Calculated properties

hexagonal wurtzite Al0.67Sc0.33N(0001) slab between the Ti-terminated (111) surfaces of two TiN electrodes shorted together, 8 cation planes thick, ordered alloy with zigzag chains of the rarer cation, rock-salt TiN strained to fit the film, abrupt single-domain model, polarized from bottom to top, with one added H atom in the layer of cation plane 2 from the bottom, one per 55 Å², neutral cell
functional: RPBE on r²SCAN+rVV10 geometries
remark: not checked against measurements; the electrode is strained by up to 5.6%
uncorrected formation energy of the extra H referenced to H2 at 0 K: 1.71 eV

a shorted capacitor of polar (Pca21) Hf0.5Zr0.5O2 (001) between W(110) electrodes, 8 cation planes thick, ordered alloy, bcc W strained to fit the film, abrupt single-domain model, polarization counted from cubic fluorite, polarized from bottom to top, with one added H atom between cation planes 6 and 7 from the bottom, one per 79 Å², neutral cell
functional: PBEsol with a finer k-mesh on r²SCAN+rVV10 geometries
remark: not checked against measurements
uncorrected formation energy of the extra H referenced to H2 at 0 K: 0.71 eV